ZnCdSi₂Ge₂O₁₀ (C2, no. 5); DFT-LDA (remark: doubtful: it includes the strain energy of another functional's geometry); energy of mixing from CdSiGeO5 and ZnSiGeO5 in the C2/c structure: 30.85 meV/atom